MgTaVO6 (space group Amm2) by GGA-PBEsol (remark: doubtful) → m$_{e}$* 2.15 m_0
MgO (space group Fm-3m), (001) surface, 4.2 Å film by rigid-ion Morse (force field) → surface energy 1.10 J m⁻² [expt.: surface energy 1.2 J/m² ((001) face, extrapolated to 0 K)]
stishovite (SiO2) (space group P42/mnm), (110) surface, 6.0 Å film by BKS (force field) → surface energy 2.71 J m⁻² [expt.: SiO2 (amorphous): mean surface energy 0.26 J/m² (296 K, total surface energy, anhydrous, heat of solution)]
GaAl2As3 (space group P3m1), (11-20) surface, 10.0 Å film by r2SCAN+D4 (remark: doubtful: it includes the strain energy of another functional's geometry) → surface energy 0.93 J m⁻²
ordered In$_{0.5}$Ga$_{0.5}$Sb (11$\bar{2}$0) (space group P3m1, #156), 6.7 Å film by r²SCAN → ionization potential (IP) 5.09 eV
GeSi$_{11}$ (space group P$\bar{4}$m2, #115), neutral point defect V$_{Ge}$, 48-atom cell, Si-rich by SevenNet-l3i5 (machine-learned potential) → ΔE$_{f}$ 2.39 eV
vulcanite (copper monotelluride), nanosheet, 1 layer by PBE+D3(BJ) → WF 4.31 eV
BaPbLaPO$_{6}$ (space group F$\bar{4}$3m, #216) by RPBE → atomic volume 14.3 Å3/atom